| Crystal | Space group | System | Method | Remark | Result |
|---|---|---|---|---|---|
| Nb2S3Se | P3m1 | neutral Nb monovacancy (next to 3 S and 3 Se), supercell of 24 atoms | rev-vdW-DF2 | - | D(E) averaged from about 0.4 eV below to about 0.4 eV above EF 0.576 states/eV per atom |
| MoNbCN | P3m1 | neutral Nb monovacancy, supercell of 36 atoms | DFT (PBEsol) | - | D(E) averaged from about 0.4 eV below to about 0.4 eV above EF 0.305 states/eV per atom |
| MoTaSe4 | P-6m2 | neutral Se monovacancy (next to 3 Ta), supercell of 24 atoms | PBE+D3(BJ) | doubtful: the average over energy may be far from the value at the Fermi level itself, and can even change the other way | D(E) averaged from about 0.4 eV below to about 0.4 eV above EF 0.343 states/eV per atom |
| VAlC2 | P3m1 | neutral C monovacancy (next to 1 Al and 3 V), supercell of 32 atoms | DFT (PBEsol) | - | D(E) averaged from about 0.4 eV below to about 0.4 eV above EF 0.283 states/eV per atom |
| Ag3Zn | P63/mmc | - | DFT (PBEsol) | doubtful | D(E) averaged from about 0.4 eV below to about 0.4 eV above EF 0.252 states/eV per atom |
| GaInPSb | R3m | - | r²SCAN+D3(BJ) | - | D(E) averaged from about 0.4 eV below to about 0.4 eV above EF 0.119 states/eV per atom |
| Al3NiCo2 | P-3m1 | neutral Ni monovacancy, supercell of 36 atoms | DFT (PBE) | - | D(E) averaged from about 0.4 eV below to about 0.4 eV above EF 0.565 states/eV per atom; spin polarization ratio near the Fermi energy 4.14 %; largest local magnetic moment (spin contribution) 0.379 μB |
| Sc2Y2Si3 | P-6m2 | - | DFT (LDA) | - | D(E) averaged from about 0.4 eV below to about 0.4 eV above EF 0.569 states/eV per atom |
| NbTaTiC3 | I4mm | neutral Ti monovacancy, supercell of 30 atoms | DFT (PBE) | - | D(E) averaged from about 0.4 eV below to about 0.4 eV above EF 0.283 states/eV per atom |
| TaMoS3Se | P3m1 | neutral Se-on-S antisite (site 2 of 3), 24-atom cell | DFT (LDA) | doubtful | D(E) averaged from about 0.4 eV below to about 0.4 eV above EF 0.353 states/eV per atom |
| tetragonal TiBe12 | - | - | DFT (LDA) | - | D(E) averaged from about 0.4 eV below to about 0.4 eV above EF 0.220 states/eV per atom |
| NbTa5N6 | Cm | - | DFT (PBE) | doubtful | D(E) averaged from about 0.4 eV below to about 0.4 eV above EF 0.113 states/eV per atom |
| Hf3Si3P8 | Imm2 | neutral P self-interstitial, supercell of 28 atoms | DFT (PBEsol) | - | D(E) averaged from about 0.4 eV below to about 0.4 eV above EF 0.363 states/eV per atom |
| Sn3CGe2 | P3m1 | neutral Ge self-interstitial, supercell of 24 atoms | DFT (r2SCAN) | - | D(E) averaged from about 0.4 eV below to about 0.4 eV above EF 0.237 states/eV per atom |
| NiPdSi2 | Pmn21 | - | DFT (r2SCAN) | - | D(E) averaged from about 0.4 eV below to about 0.4 eV above EF 0.279 states/eV per atom |
| MoW7 | P-4m2 | neutral Mo monovacancy, supercell of 32 atoms | DFT (r2SCAN) | - | D(E) averaged from about 0.4 eV below to about 0.4 eV above EF 0.478 states/eV per atom |
| W3Mo | I4/mmm | biaxially strained by +1% in the (001) plane | DFT (PBE) | doubtful | D(E) averaged from about 0.4 eV below to about 0.4 eV above EF 0.515 states/eV per atom |
| SnTiSe4 | P-3m1 | Sb substitutional on Ti, sublattice concentration 1/4 | optB88-vdW | - | D(E) averaged from about 0.4 eV below to about 0.4 eV above EF 0.232 states/eV per atom |
| Al2CuRh | P4/mmm | Fe substitutional on Rh, with 12.5% iron | DFT (PBEsol) | - | D(E) averaged from about 0.4 eV below to about 0.4 eV above EF 0.357 states/eV per atom |
| NbTaC2 | P4/mmm | Hf substitutional on Nb, sublattice concentration 1/8 | DFT (PBEsol) | - | D(E) averaged from about 0.4 eV below to about 0.4 eV above EF 0.336 states/eV per atom |
| ZrNb2C3 | Immm | - | DFT (PBE) | - | D(E) averaged from about 0.4 eV below to about 0.4 eV above EF 0.327 states/eV per atom; polarization-averaged intraband plasma energy 5.953 eV; ⟨ρλ⟩ (orientational average) 9.869 10⁻¹⁶ Ω m²; energy of mixing ΔE_mix (reference states: ZrC and NbC, both in space group Fm-3m) -7.441 meV/atom |
| WTaS2Se2 | P-6m2 | P substitutional on Se, sublattice concentration 1/8 | PBE+D3(BJ) | doubtful | D(E) averaged from about 0.4 eV below to about 0.4 eV above EF 0.477 states/eV per atom |
| Hf8Al3Ga | P422 | - | DFT (PBE) | - | D(E) averaged from about 0.4 eV below to about 0.4 eV above EF 0.978 states/eV per atom; energy of mixing ΔE_mix (reference states: Hf2Ga and Hf2Al, both in space group I4/mcm) -1.260 meV/atom |
| BiInNi3 | P-6m2 | neutral Bi monovacancy, supercell of 30 atoms | DFT (LDA) | - | D(E) averaged from about 0.4 eV below to about 0.4 eV above EF 0.908 states/eV per atom |
| Co2Zr | Fd-3m | Ir substitutional on Co, sublattice concentration 1/16 | DFT (PBEsol) | - | D(E) averaged from about 0.4 eV below to about 0.4 eV above EF 1.226 states/eV per atom; total spin magnetic moment of the cell 0.086 μB; largest local magnetic moment (spin contribution) 0.008 μB |
| WP | P-6m2 | S substitutional on P, with 25% sulfur | DFT (PBEsol) | - | D(E) averaged from about 0.4 eV below to about 0.4 eV above EF 0.395 states/eV per atom |
| AlBNSb | P3m1 | neutral B monovacancy, supercell of 36 atoms | DFT (r2SCAN) | - | D(E) averaged from about 0.4 eV below to about 0.4 eV above EF 0.086 states/eV per atom |
| Ti2CSn MAX phase | - | biaxially strained by +1.6% in the ordered crystal's own (0001) plane | optB88-vdW | - | D(E) averaged from about 0.4 eV below to about 0.4 eV above EF 0.513 states/eV per atom |
| PdTeSe | P3m1 | - | optB88-vdW | - | D(E) averaged from about 0.4 eV below to about 0.4 eV above EF 0.474 states/eV per atom |
| epsilon-Ag3Sn | Pmmn | Zn substituting for Ag (site 2 of 2), 1 in 24 | WC | - | D(E) averaged from about 0.4 eV below to about 0.4 eV above EF 0.283 states/eV per atom |
| Al2FeB6 | C2/m | neutral antisite B on the Al sublattice, supercell of 27 atoms | optB88-vdW | - | D(E) averaged from about 0.4 eV below to about 0.4 eV above EF 0.283 states/eV per atom; spin polarization ratio near the Fermi energy -11.77 %; total spin magnetic moment of the cell 4.828 μB; largest local magnetic moment (spin contribution) 1.572 μB |
| A15 IrTi3 | Pm-3n | - | DFT (r2SCAN) | - | D(E) averaged from about 0.4 eV below to about 0.4 eV above EF 1.222 states/eV per atom |